Calculated properties

[vdW-DF3-opt1] Zr12ON3 (space group P312, no. 149): N(E) within ~0.4 eV of EF = 0.806 states/eV per atom, enthalpy of mixing ΔH_mix from the P-31c end members Zr3O and Zr3N = 0.801 meV/atom
[mBEEF] CuZrF6 (space group C2/m), (001) surface, 12.4 Å film (remark: doubtful: it includes the strain energy of another functional's geometry): surface energy σ = 0.2 J/m2
[TASK] Mo2RhNi (space group Pmmm, no. 47): N(E) within ~0.2 eV of EF = 0.695 states/eV per atom, Fermi velocity averaged over the Fermi surface = 3.873 10⁵ m/s
[HSE06 hybrid DFT] Hf3Co4Si4 (space group Immm, no. 71), neutral antisite Co on the Hf sublattice (6-fold site), calculated in a cell of 33 atoms: N(E) within ~0.4 eV of EF = 0.268 states/eV per atom, electron spin polarization in an energy window around EF = 4.39 %, net spin magnetisation per cell = 13.11 μB, largest local spin magnetic moment μ_spin = 1.795 μB
[mBEEF] CuGa2AsSe2 (space group I-4m2, no. 119), Se-site Cl, site fraction 1/10 (remark: doubtful: it includes the strain energy of another functional's geometry): ΔE_sub = 0.8 eV
[AM05] Mn2CoIn (space group F-43m, no. 216), neutral vacant Mn site (next to 4 Co and 4 Mn), calculated in a cell of 32 atoms (remark: doubtful): N(E) within ~0.4 eV of EF = 0.780 states/eV per atom, electron spin polarization in an energy window around EF = 16.65 %, net spin magnetisation per cell = 8.809 μB, largest local spin magnetic moment μ_spin = 3.093 μB
[DFT (PBEsol)] Ca3Ga3Si2TaO14 (space group P321), Cl substituting for O (next to 1 Ga and 1 Si), 1 in 28: ΔE_sub = 4.6 eV
[r2SCAN meta-GGA] 6H-perovskite NaBa3Ru2O9 (remark: not the ground state): heat of formation = -2.1 eV per atom
[optB86b-vdW] ScAlN2, (001) film, about 8 Å thick ({100} on the underlying cubic axes), with In for the outermost Sc: E_vac − E_CBM = 2.7 eV
[rVV10] SrPb2O2Cl2 (space group C2/m, no. 12), neutral vacant O site, 28-atom cell, chemical potentials of the pure elements: formation enthalpy = 4.0 eV
[r2SCAN meta-GGA] La2MnIr3 (space group R-3m, no. 166): lattice parameter along the a axis = 5.642 Å, c-axis lattice parameter = 12.46 Å
[PBEsol+D3(BJ)] SrBiO2Br (space group P21/m, no. 11), (010) slab, 4.2 Å thick film (remark: doubtful: it includes the strain energy of another functional's geometry): surface energy σ = 0.7 J/m2
[HISS+SOC] Ca5H5BrCl9 (space group P1), far pair: theoretical widest band gap in the vicinity of the Fermi level = 7.659 eV, theoretical electronic gap between occupied and empty levels = 7.659 eV
[DFT (PBEsol)] YAu5 (space group F-43m, no. 216), neutral vacant Au site (6-fold site), calculated in a cell of 24 atoms: N(E) within ~0.4 eV of EF = 0.433 states/eV per atom
[WC] L21 ThAu2In, (110) slab, 12.5 Å thick film: N(E) within ~0.2 eV of EF = 0.598 states/eV per atom
[HSE06 hybrid DFT] CuHfP2 (space group P4/nmm, no. 129), Cu-site Ag, site fraction 1/8: N(E) within ~0.4 eV of EF = 0.224 states/eV per atom
[r2SCAN meta-GGA] RuRh3 (space group P4/mmm, no. 123), (110) slab, 3.8 Å thick film: surface energy σ = 2.8 J/m2
[HSE06+D3] CdAt2 (space group P-3m1, no. 164), 2D slab, 1-layer: theoretical band gap Eg = 2.8 eV
[PET-MAD-S 1.6 (machine-learned potential)] BaZn2AlSn (space group I4mm, no. 107), (100) slab, 11.5 Å thick film: surface energy σ = 0.8 J/m2
[rVV10] FeCl3 (space group P1), Zn substituting for Fe (site 1 of 2), 1 in 8: lattice parameter along the a axis = 3.684 Å, lattice parameter b = 6.719 Å, c-axis lattice parameter = 9.200 Å, mean distance between the dopant and its 4 nearest neighbours = 2.324 Å, ΔV_atom/V_atom = -0.758 %
[DFT (PBEsol)] CaMg4Sn3 (space group P4/mmm, no. 123), neutral vacant Mg site, calculated in a cell of 32 atoms: N(E) within ~0.4 eV of EF = 0.259 states/eV per atom
[DFT-LDA] Ti5In3 (space group P63/mcm, no. 193): N(E) within ~0.4 eV of EF = 1.218 states/eV per atom
[DFT (PBEsol)] PdNi, film, in (11-20) orientation,, ca. 8 Å thick: lattice parameter along the a axis = 4.579 Å, lattice parameter b = 8.407 Å, avg. NN distance rNN = 2.423 Å, thickness between the outermost atoms = 6.757 Å
[r2SCAN meta-GGA] Sc3CP (space group Cmcm, no. 63) (remark: doubtful: the average over energy may be far from the value at the Fermi level itself, and can even change the other way): N(E) within ~0.4 eV of EF = 0.682 states/eV per atom